Computed values

aqueous-phase scission of the tungsten–oxygen bond in WO₂(OH)-OWO₂OH (a molecular model for WO₃) by H₂O₂ (whose oxygen–oxygen bond stays intact), 3 extra explicit H2O, [etchant] = 1 M, incoming ligand coordinates to the metal first | LC-ωPBE-D3(BJ)/SMD//B3LYP-D4 (remark: this method missed its lab check; the change with temperature is unreliable; the metal has fewer neighbors than in many solids, so may react far more easily than its film; the metal may hold too few waters; ωB97M-V's barriers on metals are below measured ones; forms with a further bridge, which can be much lower, were left out) | log10 of the Eyring rate constant per bond (s⁻¹) at 80 °C and 1 M etchant 4.5
aqueous-phase reaction of F⁻ with SiH(SiH₃)₂-SiH₃ (Si cluster model) that breaks the Si-Si bond, 2 added explicit waters, c(etchant) = 1 mol/L, along the associative path | LC-ωPBE-D3(BJ)/SMD//B3LYP-D4 (remark: this method missed its lab check; the change with temperature is unreliable) | log10 of the Eyring rate constant per bond (s⁻¹) at 80 °C and 1 M etchant -6.0